First-principles data

According to HSE06 ΔSCF, a Si atom (bonded to 1 H at 1.49 Å and 3 Si at 2.34 to 2.35 Å; 0.8 Å into the Si from the interface) in a stack of SiO$_{2}$/Si(111) interface (remark: atoms' shifts narrowly missed their lab check; one small model of the interface; the frozen core made Si's shifts 12% too large in test molecules) has a ΔBE(Si 2p) vs. the mean in the Si interior of 0.05 eV.